ordered Sn0.5Si0.5O2 (100) (space group P-421m), 6.7 Å slab by PBEsol+D3(BJ) -> E_vac − E_CBM 5.8 eV
InTaS2Se2 (space group Pm), 2D form, layer count 1 by LDA (remark: doubtful) -> E_vac − E_CBM 5.6 eV
ordered Mg0.5Cd0.5Te (11-20) (space group P3m1), 4.5 Å slab by LDA -> E_vac − E_CBM 3.4 eV
Sn3S2Se4 (space group Cm), 2D form, 2-layer-thick film by PBE+D3(BJ) (remark: doubtful) -> E_vac − E_CBM 5.4 eV
In4GaSb5 (space group I-4m2), (100) surface, 9.3 Å film by optB88-vdW -> E_vac − E_CBM 4.2 eV
BiSb3Se2Te4 (space group Cm), 2D form, layer count 1 by r2SCAN+D3(BJ) -> E_vac − E_CBM 4.2 eV
GeSb2Se4 (space group R3m), 2D form, layer count 1 by rev-vdW-DF2 (remark: doubtful) -> E_vac − E_CBM 5.0 eV
Y2O3 (yttrium sesquioxide) (space group R-3c), (0001) facet, 7.5 Å slab by PBEsol -> E_vac − E_CBM 1.4 eV [expt.: Y2O3 (Ia-3): electron affinity 1.84 eV]
orthorhombic tridymite (silicon(IV) oxide) (space group C2221), (110) facet, 4.4 Å slab by LDA -> E_vac − E_CBM 3.3 eV [expt.: SiO2 (phase not stated): electron affinity 0.9 eV]
PbBrI (space group R3m), 2D form, 3-layer-thick film by LDA (remark: doubtful) -> E_vac − E_CBM 3.9 eV
ordered W0.5Mo0.5O3 (space group Pm), 2D form, 2-layer-thick film by vdW-DF-C09 (remark: doubtful) -> E_vac − E_CBM 8.0 eV
ordered InSe0.5S0.5 (100) (space group Pmn21), 8.2 Å slab by LDA -> E_vac − E_CBM 4.6 eV